* InGaZnO4 (space group P2/m), Ir on Ga's site, Ga and Zn ordered in rows, charge +1, spin 1/2, about Cs symmetry, nucleus: In with 6 O at 2.16 to 2.23 Å, 5.0 Å from the atom with the most spin, mean of 2 alike: PBEsol on HSE06 geometries quadrupole coupling eQVzz/h of ¹¹⁵In 182 MHz, net spin on the atom (in its Voronoi cell) 0.000 electrons